Calculated properties

Task: estimate the r2SCAN+U result for Sr3FeRuO7 [I4mm].
Answer: E_form -2.40 eV per atom

Q: What does DFT (r2SCAN) give for CoNi2Pt intermetallic [P4/mmm]?
A: The E_form is -0.09 eV per atom.